Calculated properties

Q: What does DFT (PBEsol) give for a neutral oxygen interstitial (O_i) in HfZr2C2N in P3m1, trigonal (vs. pure elements, 24 atoms/cell)?
A: The formation energy is 0.04 eV.

Q: What does DFT (PBEsol) give for a neutral nickel-site vacancy (V_Ni) (site 3 of 5) in Mn3FeNi12 in Cmmm, orthorhombic (vs. pure elements, 32 atoms/cell)?
A: The formation energy is 2.03 eV.

Q: What does DFT (r2SCAN) give for a neutral Br vacancy in SnClBr in Pnma (24-atom cell, from the pure elements) (remark: doubtful: it includes the strain energy of another functional's geometry)?
A: The formation energy is 2.90 eV.

Task: estimate the DFT (r2SCAN) result for a neutral native zirconium interstitial (Zr_i) in Zr4AlC3 in P63/mmc, hexagonal (vs. pure elements, 48 atoms/cell) (remark: doubtful).
Answer: formation energy 0.28 eV

Task: estimate the DFT (PBEsol) result for a neutral zirconium-site vacancy (V_Zr) in Hf3ZrN2 in C2/m, monoclinic (vs. pure elements, 36 atoms/cell).
Answer: formation energy 3.95 eV

Q: What does optB88-vdW give for a neutral copper-on-platinum antisite defect (Cu_Pt) in Pt2Cu5Ge in Pbam, orthorhombic (vs. pure elements, 32 atoms/cell) (remark: doubtful: it includes the strain energy of another functional's geometry)?
A: The formation energy is 0.61 eV.

Q: What does DFT (PBEsol) give for a neutral magnesium-site vacancy (V_Mg) (site 1 of 2) in Mg2IrCuO6 in R3, rhombohedral (vs. pure elements, 40 atoms/cell)?
A: The formation energy is 6.37 eV.

Q: What does DFT (PBEsol) give for a neutral Ge vacancy (next to 3 Hf and 6 Pt) in HfPtGe in P31m (27-atom cell, from the pure elements)?
A: The formation energy is 0.89 eV.

Task: estimate the DFT (r2SCAN) result for a neutral Fe-on-Ni antisite in FeCoNi2 in P4/mmm (32-atom cell, from the pure elements).
Answer: formation energy 0.36 eV

Task: estimate the DFT (r2SCAN) result for a neutral oxygen interstitial (O_i) in MgSnFeF6 in C2, monoclinic (vs. pure elements, 27 atoms/cell).
Answer: formation energy -1.98 eV

Task: estimate the DFT (r2SCAN) result for a neutral Cd vacancy (site 2 of 4) in Cd4HgSSe4 in Imm2 (30-atom cell, from the pure elements).
Answer: formation energy 4.03 eV

Task: estimate the SevenNet-l3i5 (machine-learned potential) result for a neutral hafnium-on-zirconium antisite defect (Hf_Zr) in Hf3ZrNb2N6 in P-6m2, hexagonal (vs. pure elements, 48 atoms/cell).
Answer: formation energy -0.22 eV